Computed values

Within DFT (r2SCAN), LaPtSi [P213] is found to have a calculated Eg (with SOC) of 0.00 eV. Measurements on LaPtSi (tI12, I41md) find a band gap of 0 eV (a metal, no gap).

Within DFT (r2SCAN), MnRuIr2 [P4/mmm] is found to have a calculated Eg (with SOC) of 0.00 eV.

Within DFT (r2SCAN), Ni3IrGe4 [Pm] is found to have a calculated Eg (with SOC) of 0.00 eV.

Within DFT (r2SCAN), Hf3Si2 [P4/mbm] is found to have a calculated Eg (with SOC) of 0.00 eV.

Within hybrid DFT (HSE06), TlCuPaS4 [P21/m] is found to have a calculated Eg (with SOC) of 0.00 eV.

YZr5Si5O20(PO4) [C222] was studied in hybrid DFT (HSE06), where its calculated Eg (with SOC) equals 5.84 eV.

Within DFT (r2SCAN), Mg8AuGa2 [C2/m] is found to have a calculated Eg (with SOC) of 0.00 eV.

Within DFT (r2SCAN), Na5Os3O12 [P31m] is found to have a calculated Eg (with SOC) of 0.00 eV.

Within DFT (r2SCAN), LaPt2Sn [P63/mmc] is found to have a calculated Eg (with SOC) of 0.00 eV.

PtCu2 [C2/m] was studied in DFT (r2SCAN), where its calculated Eg (with SOC) equals 0.00 eV.

Within DFT (r2SCAN), Zr2Au3Zn5 [Cmc21] is found to have a calculated Eg (with SOC) of 0.00 eV.

HfTiNbPt [P4mm] was studied in DFT (r2SCAN), where its calculated Eg (with SOC) equals 0.00 eV.

Within DFT (r2SCAN), Ca3MgSn12 [P4/mmm] is found to have a calculated Eg (with SOC) of 0.00 eV.

Within r²SCAN+rVV10, YScTe2 [R-3m] is found to have a calculated Eg (with SOC) of 0.00 eV.

Zr2Ir12Si7 [P-3] was studied in DFT (r2SCAN), where its calculated Eg (with SOC) equals 0.00 eV.

YHgTc2O8 [P-3m1] was studied in r²SCAN+rVV10, where its calculated Eg (with SOC) equals 0.00 eV.